DFT results

When triclinic TcZnCu2O6 (space group P-1) is calculated with r2SCAN, the density ρ is 5.62 g/cc, the energy relative to competing phases is 76 meV atom⁻¹, the cohesive energy per atom is 4.43 eV/atom and the electronic DOS g(E_F) is 0.16 per eV per atom.
We ran r2SCAN on cubic FeMnTi2 (space group Fm-3m) and found that its density ρ is 6.09 g/cc, its cohesive energy per atom is 4.47 eV/atom and its electronic DOS g(E_F) is 1.01 per eV per atom.
When Pb3Be3(TeO6)(PO4)2 (space group P321) is calculated with r2SCAN+rVV10, the density ρ is 6.55 g/cc, the energy relative to competing phases is 19 meV atom⁻¹ and the cohesive energy per atom is 5.23 eV/atom.
When vysotskite (PdS) is calculated with PBE, the density ρ is 6.51 g/cc, the energy relative to competing phases is -103 meV atom⁻¹, the cohesive energy per atom is 3.77 eV/atom and the electronic DOS g(E_F) is 0.02 per eV per atom. When PdS (P42/m) is measured, the density is 6.7 g/cm³ (300 K) and the cohesive energy is 3.8 eV per atom.
When monoclinic CuBrCl (space group Cm) is calculated with r2SCAN, the density ρ is 3.94 g/cc, the energy relative to competing phases is 0 meV atom⁻¹ and the cohesive energy per atom is 2.77 eV/atom.
When triclinic Ni5Na3O10Br2 (space group P1) is calculated with r2SCAN+rVV10, the density ρ is 3.93 g/cc and the cohesive energy per atom is 4.18 eV/atom.
When hexagonal RhTeF (space group P6_3/mmc) is calculated with r2SCAN+rVV10, the density ρ is 6.62 g/cc, the energy relative to competing phases is 218 meV atom⁻¹ and the cohesive energy per atom is 4.00 eV/atom.
We ran r2SCAN+rVV10 on monoclinic Hf3Se2S4 (space group C2/m) and found that its density ρ is 6.46 g/cc, its energy relative to competing phases is 2 meV atom⁻¹ and its cohesive energy per atom is 5.91 eV/atom.